Computed values

transition-state theory on r2SCAN+rVV10 predicts that Hf(NO3)4 adsorbed on a full inhibitor layer of bis(dimethylamino)dimethylsilane (bound by SiMe2(NMe2)2 + H* → SiC4H12N* + C2H7N; 1.7 per nm²) on amorphous HfO$_{2}$ film surface with an areal OH density of 6.7/nm² (cell footprint 1.19 nm²) (remark: not checked against measurements; one patch of a glass that a learned potential made; with estimated vibrations) has a Arrhenius activation energy of molecular desorption (250 °C) of 0.52 eV, a log10 of the prefactor of molecular desorption in s⁻¹ (250 °C) of 17.7, a log10 of the rate constant of molecular desorption in s⁻¹ (150 °C) of 11.4 and a log10 of the rate constant of molecular desorption in s⁻¹ (250 °C) of 12.6. transition-state theory on optB88-vdW//r2SCAN+rVV10 gives HfCl4 adsorbed on a full inhibitor layer of imidazole (bound by imidazole → C3H3N2* + ½ H2; 4.4 per nm²), less one molecule per cell, on bare Ru(0001) (1.57 nm² cell, gas at 10 Pa) (remark: not checked against measurements; with estimated vibrations) a log10 of the equilibrium fractional coverage by the intact molecule, ignoring reactions (250 °C) of 0.0. transition-state theory on r2SCAN+rVV10 gives the reaction Ru(tmm)(CO)3 → C7H5O3Ru* + H* (by C-H scission; Ru(tmm)(CO)3 = tricarbonyl(trimethylenemethane)ruthenium) at a full inhibitor layer of ethanol (bound by EtOH → C2H5O* + ½ H2; 6.7 per nm²) on clean (110) facet of W (A = 1.48 nm², P = 10 Pa) (remark: not checked against measurements; from a constrained structure, not a true saddle; the inhibitors move aside, over an unknown barrier; the top may be a constrained point on the way into the layer; with estimated vibrations) a Arrhenius activation energy of the reaction from the adsorbed state (250 °C) of 2.72 eV, a log10 of the prefactor of the reaction from the adsorbed state in s⁻¹ (250 °C) of 10.3, a log10 of the rate constant of the reaction from the adsorbed state in s⁻¹ (250 °C) of -15.8, a log10 of the reverse rate constant in s⁻¹ (250 °C) of 1.9 and a log10 of the reaction probability per collision (250 °C) of -30.5. r2SCAN+rVV10 gives the reaction Ru(chd)(CO)3 → Ru(chd)(CO)2* + CO* (Ru(chd)(CO)3 = tricarbonyl(1,3-cyclohexadiene)ruthenium) at a full inhibitor layer of acetic acid (bound by AcOH → C2H3O2* + ½ H2; 6.7 per nm²), less one molecule per cell, on clean (111) facet of Cu (cell footprint 1.48 nm²) (remark: an unconfirmed saddle) a reacting Ru-C distance at the transition state of 2.72 Å and a reacting C-Cu distance at the transition state of 3.86 Å. r2SCAN+rVV10 predicts that hydridodimethylaluminium adsorbed on a full inhibitor layer of butanethiol (bound by BuSH → C4H9S* + ½ H2; 5.6 per nm²) on clean (100) surface of TiN (cell footprint 1.78 nm²) (remark: its electronic state is in doubt; the reference layer relaxed to a lower form) has a shortest distance from the molecule's Al to an inhibitor's H of 2.28 Å, a height of the precursor's Al above the undisturbed layer's top heavy atom of 2.6 Å and a net Bader charge of the adsorbed molecule of 0.01 e. ωB97M-V//r2SCAN+rVV10 gives the reaction C2H3O2* + HCl → AcOH + Cl* at a full inhibitor layer of acetic acid (bound by AcOH + OH* → C2H3O2* + H2O; 0.7 per nm²) on methylated amorphous SiO2 (a model of SiOCH), with 2.8 Si-CH3 and 1.4 OH per nm² (1.45 nm² cell) (remark: r2SCAN+rVV10 missed its lab check on layers' densities and losses; one patch of a glass that a learned potential made; the slab may have a lower form) a reaction energy (from the separated reactants to the adsorbed products) of -0.29 eV, a reaction energy (from the separated reactants to the separated products) of 0.13 eV and a desorption energy of the gaseous product of 0.42 eV.